First-principles data

Calculations on a neutral oxygen monovacancy in Sc₂Pt₂O₇ (Fd-3m) (Wyckoff position 48f (0.35, 0.12, 0.12), in the O-rich limit) with r2SCAN yield an energy of formation of 2.56 eV. Calculations on the (101) surface of TaNb5Sb2 (P-4m2) (ending in 2 Nb over 2 Nb and TaNb) with r2SCAN yield a work function φ of 3.54 eV. With HSE06, we obtain for the (02-21) surface of Sr7CaPt2O12 (R32) (ending in O over Sr2O (out of Sr2O2) and O, from the bulk band edges) an ionization energy of 4.68 eV. Calculations on the Au₂Th(0001) surface (P6/mmm) (top layer half a plane of Au, then Th) with r2SCAN yield a direction-averaged surface stress (tensile positive) of 1.0 N/m. Calculations on As on S's site in CsCuS4 (P212121) (site 4a at 0.15 0.36 0.85) with HSE06 yield a (+/0) charge transition level above the VBM of 0.53 eV, a (+/0) charge transition level below the CBM of 2.32 eV, a (0/-) charge transition level above the VBM of 1.46 eV and a (0/-) charge transition level below the CBM of 1.39 eV. With r²SCAN with HSE06 band edges, we obtain for the molybdenum self-interstitial in MoO₃ (Pna2₁) (at the defect's most favorable μ limit) (remark: further charges may be stable) a defect formation energy ΔH_D,q (q = +6, E_F = E_V) of -12.04 eV. With r2SCAN, we obtain for the AlB2-type GdB₂(0001) surface (top layer half a plane of Gd, then 2 B) a work function φ of 3.11 eV. With r2SCAN, we obtain for the Rh₂NdB₂C(0 0 1) surface (I4/mmm) (top layer B, then 2 Rh) a work function φ of 5.57 eV. Calculations on B on N's site next to a vacancy of N in h-BN (P63/mmc) with HSE06 (remark: B_N–v_N(-2) has rearranged away from the named sites) yield a total magnetic moment in charge state -2 of 1 μB. With HSE06, we obtain for a selenium antisite on the cadmium site in ordered Cd₀.₅Zn₀.₅Se (I-42d) (remark: further charges may be stable) a (2+/+) charge transition level above the VBM of 0.09 eV, a (2+/+) charge transition level below the CBM of 1.81 eV, a (+/0) charge transition level above the VBM of 0.45 eV, a (+/0) charge transition level below the CBM of 1.45 eV, a (0/2-) charge transition level above the VBM of 1.80 eV and a (0/2-) charge transition level below the CBM of 0.10 eV. With r2SCAN, we obtain for the hydrogen-boron pair (Hᵢ–B_Si) in 3C-SiC an association energy ((B_Si–Hᵢ)× from B_Si′ + Hᵢ•, > 0 is attractive) of 2.33 eV. Calculations on neodymium on the zinc site in Zn₄P₆N₁₂S (I-43m) (atomic chemical potentials pinned by the products of host decomposition) with r²SCAN with HSE06 band edges yield a defect formation energy ΔH_D,q (q = +1, E_F = E_V) of -1.56 eV, a defect formation energy ΔH_D,q (q = 0, E_F = E_V) of 3.06 eV, a defect formation energy ΔH_D,q (q = -1, E_F = E_V) of 8.19 eV, a defect formation energy ΔH_D,q (q = -2, E_F = E_V) of 13.56 eV and a defect formation energy ΔH_D,q (q = -3, E_F = E_V) of 19.08 eV. Calculations on the eta-Fe₆W₆C(1 1 0) surface (top layer half a plane of Fe, then 2 W and, on the other side, top layer half a plane of Fe, then W₂Fe₃C) with r2SCAN yield a surface energy averaged over both terminations of 3.23 J m-2 and an azimuthally averaged mean surface stress (tensile > 0) of 2.8 N/m. Calculations on a sulfur antisite on the silicon site in ordered Ge₀.₅Si₀.₅S₂ (I-4) with DD-RSH-CAM yield a (2+/+) charge transition level above the VBM of 1.07 eV, a (2+/+) charge transition level below the CBM of 3.27 eV, a (+/0) charge transition level above the VBM of 1.81 eV, a (+/0) charge transition level below the CBM of 2.53 eV, a (0/-) charge transition level above the VBM of 2.75 eV and a (0/-) charge transition level below the CBM of 1.59 eV. Calculations on the (10-1) surface of Sr2Cu(BO3)2 (P21/c) (ending in O (out of BO) over Sr, B (out of BO) and O) with r2SCAN yield an atom-projected moment m of the Cu atoms closest to the surface of 0.55 μB. With r²SCAN with HSE06 band edges, we obtain for a sulfur antisite on the indium site in InAg₂BS₄ (I-4) (remark: further charges may be stable) an unpaired electron count at charge 0 of 1, an unpaired electron count at charge -1 of 0.00 and an unpaired electron count at charge -3 of 0.00.